First-principles data

At the hybrid DFT (HSE06) level, TiNbMoGa (P4mm, No. 99) shows an elastic modulus C13 of 118.8 GPa, an elastic modulus C33 of 251.9 GPa, an elastic modulus C44 of 91.84 GPa, a Voigt-Reuss-Hill Poisson ratio ν_VRH of 0.282, a longitudinal sound velocity vl (polycrystalline) of 6.092 km s⁻¹ and a S-wave velocity of the polycrystalline material of 3.356 km s⁻¹.
At the DFT-PBEsol level, ZrTaNb (P3m1, No. 156) shows an elastic modulus C13 of 115.2 GPa, an elastic modulus C33 of 212.4 GPa, an elastic modulus C44 of 45.87 GPa, a free-carrier plasma energy averaged over all directions of 5.160 eV, a bare in-plane plasma frequency ωp,ab of 4.845 eV and a ħω_p,c of 5.738 eV.